Calculated properties

HSE predicts that VNb₇ in #139 has a density of states within about 0.4 eV of the Fermi energy of 1.210 states/eV per atom. When Pb2GeSe4 (α, monoclinic) is measured, the band gap is 1.42 eV. HSE predicts that Pb₂GeSe₄ in #40 has a computed band gap of 1.91 eV. HSE predicts that Al₃Mo₂V₂ in #166 has a density of states within about 0.4 eV of the Fermi energy of 0.500 states/eV per atom. AM05 gives Zn₂Ir₄TiHf in #119 (remark: doubtful: it includes the strain energy of another functional's geometry) an enthalpy of formation of -0.61 eV atom⁻¹. HSE gives a neutral Zn vacancy (VZn) (site 1 of 2) in Zn₃AuSr₂ in #69 (relative to the pure elements, supercell of 36 atoms) (remark: doubtful: it includes the strain energy of another functional's geometry) a formation energy E_f of 0.58 eV. r²SCAN gives Cu₂BaP₂ in #139 an enthalpy of formation of -0.64 eV atom⁻¹. BEEF-vdW gives a (010)-oriented surface of Cu₅Ag in #65 (10.9 Å slab) a workfunction of 4.71 eV. GGA-PBEsol predicts that SnAgPd₂ in #225 has a density of states within about 0.2 eV of the Fermi energy of 0.388 states/eV per atom and an avg. Fermi velocity vF of 9.229 10⁵ m/s.